Computed values

When AlIr$_3$YB (P6$_3$/mmc) is calculated with HSE06 hybrid DFT (remark: doubtful: the cell and its end members may not have kept one structure), the alloy formation enthalpy from the P6/mmm parent compounds YIr$_3$B$_2$ and YIr$_3$Al$_2$ is 198.1 meV atom⁻¹.